DFT results

FeMn₄CuS₈ in F-43m, cubic was studied in MACE-MPA-0 (machine-learned potential), where its bulk modulus B_0 equals 66 GPa. VCr₄N₅ in R-3m, rhombohedral was studied in PET-OMat-S (machine-learned potential), where its bulk modulus B_0 equals 230 GPa.